Computed values

La2Ni9Si (Cmmm, orthorhombic), neutral La vacancy (VLa), 36-atom cell / HISS / DOS near EF (about ±0.4 eV): 0.474 states/eV per atom
Ca2BiAsO6 (Cmc2_1, orthorhombic), Bi-site Sb (SbBi), 1 in 4 / MACE-MPA-0 (machine-learned potential) / energy of substitution: -0.30 eV
TiTa(0 1 0) (Cmmm, orthorhombic), 8.0 Å film / DFT (PBEsol) / electron work function: 3.34 eV
ScAuGa(11-20) (P6_3/mmc, hexagonal), 6.6 Å film / r2SCAN+SOC / electron work function: 4.52 eV
scandium oxide bromide (Pmmn, orthorhombic), 2D form, 2 layers / r2SCAN+D3(BJ) / directional harmonic mean hole mass ⟨1/mh*⟩⁻¹: 1.129 m_0
Na3SmBr6(11-20) (R-3, rhombohedral), 3.7 Å film / MS-B86bl (remark: doubtful: it includes the strain energy of another functional's geometry) / surface energy: 0.08 J/m²
Sr5CaHfO8 (Immm, orthorhombic) / DFT (r2SCAN) / GH: 61.23 GPa / Hill Young's modulus EH: 151.6 GPa / ΔE_mix vs. Fm-3m Sr6HfO8 and Fm-3m Ca6HfO8: 12.81 meV/atom / νH: 0.238 / polycrystalline P-wave velocity: 5.889 km/s / aggregate shear-wave velocity VS: 3.453 km/s
HfTaSe (P4/nmm, tetragonal), neutral Hf vacancy (VHf), 24-atom cell / r2SCAN+D3(BJ) / mean radial displacement of the defect's first coordination shell (positive outward): -0.099 Å / maximum displacement of a host atom from its unrelaxed position: 0.136 Å
Ge6SnSe8, neutral Ge vacancy (VGe) in a sheet, 30-atom cell / DFT (PBEsol) / conduction band minimum below the vacuum level: 4.81 eV
BaMnAl3 (Pm-3m, cubic) / PET-OMat-S (machine-learned potential) / mean atomic volume: 21.8 Å^3/atom
Zr4TaN4(0 0 1) (I4/m, tetragonal), 9.2 Å film / rev-vdW-DF2 / DOS near EF (about ±0.2 eV): 0.372 states/eV per atom
Pb2SnHgTe4 (P2/m, monoclinic) / DFT (PBEsol) / calculated band gap: 0.00 eV
barium boride(3 1 1) (Pm-3m, cubic), 5.1 Å film / PET-OMat-S (machine-learned potential) / surface energy: 1.82 J/m²
SnSi3CGe3 (Pm), Bi substituting for Ge (site 3 of 6), 1 in 12 / hybrid DFT (HSE06) / energy of substitution: 1.51 eV
Ti3VC3 (Cmcm, orthorhombic) / DFT (r2SCAN) / DOS near EF (about ±0.4 eV): 0.426 states/eV per atom
InGa3N3As(0 1 0) (Cm, monoclinic), 3.5 Å film / optB88-vdW / ionization potential (IP): 5.56 eV